Computed values

## Bi₄GeSe₇ [P-3m1]
r²SCAN+D4 results
net magnetization: 0.00 μB/atom

## SrAl4O7 [C2/c]
HSE06 results
HSE06 minimum same-k energy spacing from the lowest conduction band to the next near the conduction band minimum (up to 5 eV): 2.46 eV

## Ba₃P₂Se₄O₄ [P-1]
r²SCAN+rVV10 results
shear modulus G: 17 GPa
modulus of elasticity: 45 GPa

## Ni₂DySi₂ [I4/mmm]
r2SCAN results
formation enthalpy: -0.88 eV per atom